First-principles data

## N2H4 adsorbed on the Ru(10-11) surface
rev-vdW-DF2 results
closest N(ads)–Ru(surf) contact: 2.20 Å
d_N–H of the adsorbed species: 1.03 Å
nitrogen–nitrogen bond length in the adsorbate: 1.46 Å